Compound & Space group & Theory & Result \\
\hline
orthorhombic Cs$_2$HfTe$_3$ & Cmcm & r2SCAN & total magnetic moment per atom 0.00 μB per atom \\
tetragonal GaO$_4$Ru & I4$_1$md & r2SCAN+rVV10 & maximum magnetic moment on an individual atom 1.39 μB; μ$_{0M}$ 0.00 T; ferromagnetic stabilization energy relative to the lowest competing magnetic order -216 meV per magnetic atom \\
LaGeAsO6 & P312 & r2SCAN & bulk modulus 167 GPa \\
beta-MgPd$_3$ & - & r2SCAN & total magnetic moment per atom 0.00 μB per atom \\
cubic B$_2$BiNaO$_6$ & Pa-3 & HSE06 & calculated VBM–CBM gap 3.47 eV \\
rhombohedral Bi$_2$CoMnO$_6$ & R3 & r2SCAN+U & maximum magnetic moment on an individual atom 2.77 μB; μ$_{0M}$ 0.58 T; ferromagnetic stabilization energy relative to the lowest competing magnetic order 18 meV per magnetic atom \\
monoclinic GeTe$_2$Tl & C2/m & r2SCAN+rVV10 & modulus of rigidity (G) 12 GPa; Young's modulus (Y) 30 GPa \\
monoclinic LaLiP$_2$Sn & P2$_1$/m & r2SCAN & theoretical density 4.22 g/cm^3; energy relative to the most stable decomposition products 18 meV per atom; cohesive energy (E$_{coh}$) 4.06 eV per atom \\